Q: What does the learned potential PET-MAD, at its own relaxed structure and not DFT's give for tetragonal Pd2WTa2 (I4/mmm)?
A: The volume per atom (ML potential) is 16.25 Å^3/atom, the formation energy predicted by a machine-learning potential is -0.278 eV atom⁻¹ and the energy relative to competing phases (MLIP) is 26 meV per atom.

Q: What does the learned potential PET-OMATPES, at its own relaxed structure and not DFT's give for LuNi2B (Pnma)?
A: The volume per atom (ML potential) is 12.05 Å^3/atom, the formation energy predicted by a machine-learning potential is -0.484 eV atom⁻¹ and the energy relative to competing phases (MLIP) is 114 meV per atom.

Task: estimate the the learned potential PET-MAD, at its own relaxed structure and not DFT's result for trigonal Zn2LaSiP (P3m1).
Answer: volume per atom (ML potential) 20.88 Å^3/atom, formation energy predicted by a machine-learning potential -0.652 eV atom⁻¹ and energy relative to competing phases (MLIP) 97 meV per atom

Task: estimate the the learned potential PET-MAD, at its own relaxed structure and not DFT's result for cubic CuSc3N (Pm-3m).
Answer: volume per atom (ML potential) 16.46 Å^3/atom, formation energy predicted by a machine-learning potential -0.962 eV atom⁻¹ and energy relative to competing phases (MLIP) 44 meV per atom